1. ZnBeTe2 (space group I-42d): hybrid DFT (HSE06) calculated band-gap energy 2.8 eV
2. CdMg₂S₄Zn (space group I4̄2m): Boltzmann transport at a constant relaxation time (r2SCAN's bands fitted to HSE06's, with spin-orbit coupling) n-type power factor anisotropy at 600 K (best-axis peak over worst-axis value at the same doping) 1.1, thermoelectric power factor (PF) anisotropy ratio, best/worst axis, with hole doping optimised for the best axis (T = 600 K) 1.1, Fermi surface complexity factor at a hole concentration of 10²¹ cm⁻³ and 600 K 4.2
3. CaSnSr (space group Pnma): strained cells' stresses (r2SCAN) longitudinal elastic constant c_l (input to AMSET) 61 GPa
4. B₂CCo₂Y (space group I4/mmm): DFT-PBEsol bulk modulus K 215 GPa
5. Ba2CuUO6 (space group I4/m): hybrid DFT (HSE06) highest zone-centre vibrational wavenumber from HSE06, excluding the LO shift 774 cm-1, IR intensity of the strongest mode (HSE06) 3762 km/mol per formula unit, HSE06 total integrated infrared absorption intensity per unit volume 56.65 km/mol per Å³, HSE06 intensity of the strongest IR band as a share of the total IR intensity 45 %, strongest IR-active phonon frequency from the HSE06 hybrid functional 551 cm-1
6. Mn₃Ni₁₂Ta (space group P4/mmm): DFT (r2SCAN) (remark: the magnetic order is undecided) maximum atomic magnetic moment μ_max 3.64 μ_B, magnetisation μ_0M 1.05 T, modulus of the electron spin polarization P(E_F) 9 %, E(lowest non-FM order) − E(FM) 0.0 meV per magnetic atom
7. Hf₂Zn (107) (space group I4/mmm): r2SCAN+rVV10 WF 4.0 eV
8. BaCr3(P2O7)2 (space group P21/c): r2SCAN+U volume 13 Å^3/atom